First-principles data

We ran r2SCAN meta-GGA on B in place of Si at the interface of CaF2 on Si(111) (1.95×10¹⁴ per cm²) (remark: includes band bending; an idealized interface; this method failed its lab check) and found that its dopant-induced potential step at the CaF2/Si interface (positive when CaF2 bands rise relative to Si) is 0.36 eV.

We ran HSE06 hybrid DFT on SiO2/Si(001) interface with B substituted for Si, modeled with a dimer (1.69 x 10^14 cm^-2) (remark: includes band bending; an idealized interface; this method failed its lab check) and found that its dopant-induced potential step at the SiO2/Si interface (positive when SiO2 bands rise relative to Si) is 0.63 eV.

We ran r2SCAN meta-GGA on GeO2 on Ge(001) with In incorporated on Ge sites at the interface (0.78 x 10^14 cm^-2) (remark: a nearly equal site gives another shift; includes band bending; an idealized interface; this method failed its lab check) and found that its dopant-induced potential step at the GeO2/Ge interface (positive when GeO2 bands rise relative to Ge) is 0.15 eV.

When In segregated at the SiO2/Si(001) interface on the Si site, roughened interface model (1.69 x 10^14 cm^-2) is calculated with r2SCAN meta-GGA (remark: includes band bending; an idealized interface; this method failed its lab check), the dopant-induced potential step at the SiO2/Si interface (positive when SiO2 bands rise relative to Si) is 0.10 eV.

We ran r2SCAN meta-GGA on interfacial La_Si in the abrupt model of SiO2 on Si(110) (0.8 x 10^14 cm^-2) (remark: includes band bending; an idealized interface; this method failed its lab check) and found that its dopant-induced potential step at the SiO2/Si interface (positive when SiO2 bands rise relative to Si) is -0.40 eV.

When interfacial Sb_Si in the abrupt model of SiO2 on Si(111) (1.95 x 10^14 cm^-2) is calculated with r2SCAN meta-GGA (remark: a nearly equal site gives another shift; includes band bending; an idealized interface; this method failed its lab check), the dopant-induced potential step at the SiO2/Si interface (positive when SiO2 bands rise relative to Si) is -0.55 eV.

We ran r2SCAN meta-GGA on interfacial Al_Si in the abrupt model of SiO2 on Si(111) (1.95 x 10^14 cm^-2) (remark: a nearly equal site gives another shift; includes band bending; a lone dopant may differ; an idealized interface; this method failed its lab check) and found that its dopant-induced potential step at the SiO2/Si interface (positive when SiO2 bands rise relative to Si) is 1.75 eV.

We ran r2SCAN meta-GGA on P substituting for Si at the Si(110)/SiO2 interface (graded model) (0.8 x 10^14 cm^-2) (remark: a nearly equal site gives another shift; includes band bending; an idealized interface; this method failed its lab check) and found that its dopant-induced potential step at the SiO2/Si interface (positive when SiO2 bands rise relative to Si) is -0.47 eV.

We ran r2SCAN meta-GGA on Na interstitial at the abrupt Si(110)/SiO2 interface (0.8 x 10^14 cm^-2) (remark: includes band bending; an idealized interface; this method failed its lab check) and found that its dopant-induced potential step at the SiO2/Si interface (positive when SiO2 bands rise relative to Si) is -1.58 eV.